Computed values

[DFT (PBEsol)] orthorhombic Zr2TiBi (#63), -0.75% axial strain in the [001] direction: electronic density of states near the Fermi level (within about 0.2 eV) = 1.107 states/eV per atom, strain energy per atom = 0.265 meV per atom, applied uniaxial stress (σ > 0 for tension) = -0.430 GPa
[MN15-L] cubic NbNi2 (#227), biaxial ε∥ = -1.6%, (001) plane: electronic density of states near the Fermi level (within about 0.2 eV) = 1.661 states/eV per atom
[vdW-DF3-opt2] rock salt cadmium telluride, biaxial ε∥ = +1.5%, (111) plane: electronic density of states near the Fermi level (within about 0.2 eV) = 0.485 states/eV per atom, average electron speed at the Fermi level = 5.477 10⁵ m/s, strain energy per atom = 2.234 meV per atom, average in-plane stress (σxx + σyy)/2 (tensile > 0) = 1.001 GPa
[HSE06 hybrid DFT] trigonal CuAuAgSn2 (#156): electronic density of states near the Fermi level (within about 0.2 eV) = 0.351 states/eV per atom
[DFT (PBEsol)] TaNb4Ru5 (P2/m): electronic density of states near the Fermi level (within about 0.2 eV) = 0.665 states/eV per atom
[MS-PBEl] orthorhombic MoNb6Au (#38): electronic density of states near the Fermi level (within about 0.2 eV) = 0.819 states/eV per atom
[r2SCAN meta-GGA] monoclinic Ba2Zn2Pb (#15): electronic density of states near the Fermi level (within about 0.2 eV) = 0.603 states/eV per atom, GH = 12.55 GPa, Hill-averaged Young's modulus = 32.85 GPa, polycrystalline Poisson's ratio ν (Hill average) = 0.308, polycrystalline longitudinal elastic wave velocity vl = 2.659 km/s, isotropic aggregate VS = 1.400 km/s
[DFT-LDA] cubic Mn2CoSn (#216), 20 GPa: electronic density of states near the Fermi level (within about 0.2 eV) = 0.978 states/eV per atom, average electron speed at the Fermi level = 1.154 10⁵ m/s, spin polarization near the Fermi level = 88.02 %, largest atomic spin magnetic moment = 2.427 Bohr magnetons
[DFT (PBEsol)] cubic Ag3PSe4 (#215), using the Ag3PS4 cell parameters: electronic density of states near the Fermi level (within about 0.2 eV) = 0.147 states/eV per atom
[DFT (PBEsol)] AgIn (R-3m): electronic density of states near the Fermi level (within about 0.2 eV) = 0.362 states/eV per atom, average electron speed at the Fermi level = 11.60 10⁵ m/s, relative energy vs. the P4mm polymorph = -1.50 meV per atom
[rev-vdW-DF2] rhombohedral CoPd2PtTe6 (#148), 0.5 GPa (remark: doubtful): electronic density of states near the Fermi level (within about 0.2 eV) = 0.495 states/eV per atom
[vdW-DF2] tetragonal Sr3Zn (#123), biaxial ε∥ = +3%, (001) plane: electronic density of states near the Fermi level (within about 0.2 eV) = 1.006 states/eV per atom, average electron speed at the Fermi level = 3.141 10⁵ m/s, strain energy per atom = 5.168 meV per atom, average in-plane stress (σxx + σyy)/2 (tensile > 0) = 0.661 GPa